compound & symmetry & theory & net moment [μB/atom] \\
\hline
In3PdMg & I4mm & r2SCAN+rVV10 & 0.0 \\
Rh2CaB2 & Fddd & DFT (r2SCAN) & 0.0 \\
KIn2Sb2 & C2/m & r2SCAN+rVV10 & 0.0 \\
Hf3Mg & Pm-3m & DFT (r2SCAN) & 0.0 \\
ZnCd16Mg7Se16S8 & Pm & HSEsol & 0.0 \\
Sb2SiTe4 & R-3m & r2SCAN+rVV10 & 0.0 \\
VBO4 & I-4 & hybrid DFT (HSE06) & 0.0 \\
La4N3F & Cmmm & r2SCAN+rVV10 & 0.0 \\
Cu2SrGeSe4 & Ama2 & DFT (r2SCAN) & 0.0 \\
Ga2Cs2As2O & C2/m & r2SCAN+rVV10 & 0.0 \\
weberite-type TaLa3O7 & - & DFT (r2SCAN) & 0.0 \\
FeHf48Mg15N16 & Fmm2 & DFT (r2SCAN) & 0.0 \\
antiperovskite AlCe3C & - & DFT (r2SCAN) & 0.5 \\
Ti2CaBaO6 & Pmm2 & DFT (r2SCAN) & 0.0 \\
Zn3CuBa3 & Imm2 & r2SCAN+rVV10 & 0.0 \\
In3S4 & I-43m & DFT (r2SCAN) & 0.0 \\